Calculated properties

## Be2Ge2PAs3 (C2), Pb substituting for Ge, 1 in 8
LC-ωPBE results
computed widest gap near the Fermi level: 5.395 eV
computed gap between filled and empty levels: 5.395 eV

## Al1 F6 Ir1 (R-3, #148)
r²SCAN+rVV10 results
electron effective mass: 4.07 electron masses

## Bi1 In1 Mg2 (P4/mmm, #123), Si_Bi defect, 1 out of 8
r2SCAN results
lattice constant a: 4.821 Å
lattice constant c: 4.197 Å
mean distance from the doped site to its 12 nearest neighbours: 3.135 Å
change in volume per atom: -2.115 %

## Cu1 Ni2 Pd1 Sc4 (R-3m, #166), neutral V_Pd defect, supercell of 32 atoms
AM05 results
density of states within about 0.4 eV of the Fermi level: 0.782 states/eV per atom

## As2 Cl1 Cu2 F9 (P1, #1), far configuration
r²SCANh results
remark: not the ground state
computed gap between filled and empty levels: 2.914 eV
net spin moment of the cell: 4 μB
largest spin moment on one atom: 0.818 μB

## Mo3S5Te (Cm), sheet, 1 layer
vdW-DF results
remark: doubtful: it includes the strain energy of another functional's geometry
formation energy: -0.74 eV per atom

## Bi1 Mn1 Na1 (P4/nmm, #129), neutral Mn_i defect, supercell of 24 atoms
LDA results
remark: doubtful: the moment doesn't fit the electron count, so bands are partly filled on this k-mesh
net spin moment of the cell: 3.294 μB
largest spin moment on one atom: 3.465 μB

## Al3 As4 Cd4 Ga1 S4 (R3m, #160)
r2SCAN results
volume: 23.9 Å³ per atom

## Pd1 Ta1 (P4/nmm, #129), Y_Pd defect, 1 out of 16
PBEsol results
substitution energy: 2.31 eV

## Al4 Cu5 Ni1 (Cm, #8), neutral V_Cu defect (next to 6 Al, 4 Cu and 2 Ni), supercell of 30 atoms
r2SCAN results
density of states within about 0.4 eV of the Fermi level: 0.319 states/eV per atom

## Rh1 Si1 Ti1 (Pnma, #62)
r²SCAN+SOC results
remark: doubtful: it includes the strain energy of another functional's geometry
formation energy: -1.03 eV per atom

## Al10 Nb3 Ti3 (Cmmm, #65), neutral Ti_Al defect (next to 8 Al and 4 Nb), supercell of 32 atoms
LDA results
density of states within about 0.4 eV of the Fermi level: 0.612 states/eV per atom

## Br4 Ra1 Sr1 (R-3m, #166), Na_Sr defect, 1 out of 4
r2SCAN results
lattice constant a: 5.456 Å
lattice constant c: 26.12 Å
mean distance from the doped site to its 8 nearest neighbours: 3.298 Å
change in volume per atom: -0.140 %

## Ni3AsS (Pmc21), (010) surface, 12.9 Å film
MS-PBEl results
density of states within about 0.2 eV of the Fermi level: 0.738 states/eV per atom

## Fe1 Rh4 Si2(0001) surface (R-3m, #166), 19.9 Å thick layer
SOGGA results
density of states within about 0.2 eV of the Fermi level: 0.589 states/eV per atom
spin polarisation near the Fermi level: -21.59 %
largest spin moment on one atom: 3.066 μB

## Fe1 Sc1 Si1, slab cut parallel to the (100) plane, approximately 10 Å thick, indexed in the unit cell of the ordered structure
PBEsol results
work function: 4.30 eV

## La4InGa3 (R-3m), (11-20) surface, 10.6 Å film
PBEsol results
remark: doubtful: the cells may differ in a second way, such as a distortion that only some of them made, so their differences needn't come from the stated change
surface energy: 0.89 J/m²

## MgCdHgTe3 (Cm), (010) surface, 9.2 Å film
r2SCAN results
ionization energy: 5.61 eV

## S2 Sc3 Se1(001) surface (Immm, #71), 16.7 Å thick layer
HSE06 results
density of states within about 0.2 eV of the Fermi level: 0.499 states/eV per atom

## MgSiO3 post-perovskite (Cmcm, #63), Cr_Si defect, 1 out of 12
rMS-RPBEl results
net spin moment of the cell: 2 μB
largest spin moment on one atom: 2.003 μB

## RuWNiCuAl4 (Fmm2)
r²SCAN-L results
remark: doubtful: it includes the strain energy of another functional's geometry
formation energy: -0.37 eV per atom

## Cd4 Mn1 Se4 Te1 (I-4, #82), neutral Te_Se defect, vs. pure elements, 30 atoms/cell
vdW-DF2 results
remark: doubtful: it includes the strain energy of another functional's geometry
formation energy: 0.78 eV

## Sb3 Y5 (P6_3/mcm, #193), neutral V_Sb defect, supercell of 32 atoms
r2SCAN results
mean outward shift of the defect site's first shell of neighbours: -0.004 Å
largest shift of a host atom: 0.106 Å

## ZrSc5Fe4Cu2 (I4/mmm)
SevenNet-0 (machine-learned potential) results
volume: 16.1 Å³ per atom